DFT results

Compound & System & Theory & Remark & Result \\
\hline
an interstitial N2 molecule in amorphous In-Ga-Zn oxide (In:Ga:Zn = 10:1:1) & mean over sites beside voids, Fermi level at the conduction band minimum, against N2 gas & DD-PBE0 & a learned potential made the glass; not checked against measurements; without dispersion & defect formation energy, q = 0 1.49 eV \\
N on O's site in amorphous InGaZnO4 of low density (4.75 g/cm³) & at an O site originally bonded to Ga at 1.83 Å, Zn at 2.00 Å, In at 2.06 Å, Fermi level at the conduction band minimum, against ½N2 and ½O2 & DD-PBE0 & a learned potential made the glass; not checked against measurements, and a related check on crystals missed; a single hole may be bound too weakly; one site in one model & defect formation energy, q = 0 4.40 eV \\
Mo((CH3)3CN)(N(CH3)2)2 adsorbed on Mo(110) & - & optB88-vdW//rev-vdW-DF2 & the same calculation in rev-vdW-DF2 missed its lab check & E_f (vs. Mo(s), CH4(g), NH3(g), H2(g)) 3.19 eV \\
oxygen vacancy (V_O) close to the interface between amorphous Al2O3 and amorphous InGaZnO4 & 1.2 Å into the amorphous Al2O3 from interface 1, at a site bonded to 2 Al + 1 Ga, Fermi level at the VBM of amorphous InGaZnO4, against O2 molecules & HISS & one site in one model; includes a wider rearrangement of the stack; not converged with the cell's size; a lower structure may be missing; not checked against measurements & formation energy (q = +2) -2.35 eV \\
Mo(CH3NCH2)(N(CH3)2)3 adsorbed on Si-terminated Mo3Si(110) & - & RPBE//rev-vdW-DF2 & the same calculation in rev-vdW-DF2 missed its lab check & E_f (vs. Mo(s), CH4(g), NH3(g), H2(g)) 10.92 eV \\
CH3N(C)CH3 adsorbed on Rh(111) & - & optB88-vdW//rev-vdW-DF2 & the same calculation in rev-vdW-DF2 missed its lab check & formation energy relative to CH4(g), NH3(g) and H2(g) 1.94 eV \\
Ti(CH3CH(CH2)CH3)I3 on Al-terminated Al3Ti(110) & - & RPBE//rev-vdW-DF2 & the same calculation in rev-vdW-DF2 missed its lab check & E_f (vs. Ti(s), CH4(g), HI(g), H2(g)) -0.67 eV \\
N_O defect in amorphous In2O3 & at an O site originally bonded to In at 2.09 Å, In at 2.14 Å, In at 2.17 Å, Fermi level at the conduction band minimum, against ½N2 and ½O2 & HISS & a learned potential made the glass; not checked against measurements, and a related check on crystals missed; one site in one model & defect formation energy, q = +1 4.76 eV; defect formation energy, q = -1 4.29 eV \\
N_O in amorphous Ga-Zn oxide (Ga:Zn = 2:1) & at an O site originally bonded to Ga at 1.83 Å, Ga at 1.94 Å, Zn at 2.09 Å, Fermi level at the conduction band minimum, against ½N2 and ½O2 & HSE06 (relaxed in HSE06) & a learned potential made the glass; not checked against measurements, and a related check on crystals missed; one site in one model; includes a lasting rearrangement of the glass & defect formation energy, q = +1 6.59 eV \\
AlCpI adsorbed on Al-terminated γ-TiAl(110) & - & r2SCAN+rVV10//rev-vdW-DF2 & the same calculation in rev-vdW-DF2 missed its lab check; the slab's lower magnetic state isn't used & E_f (vs. Al(s), CH4(g), HI(g), H2(g)) 3.75 eV \\
Zn(acac) adsorbed on Ir(111) & acac: acetylacetonate & rev-vdW-DF2 & this method missed its lab check & E_f (vs. Zn(s), CH4(g), H2O(g), H2(g)) 3.35 eV \\
a Si vacancy near the interface of SiO2 on 4H-SiC(11-20) & 6.8 Å into the 4H-SiC from interface 2, at a site bonded to 4 C, Fermi level at the VBM of 4H-SiC, against Si & HISS & one site in one model; not checked against measurements & formation energy (q = -1) 10.01 eV; formation energy (q = -2) 12.86 eV; formation energy (q = -3) 16.04 eV; formation energy (q = -4) 19.76 eV \\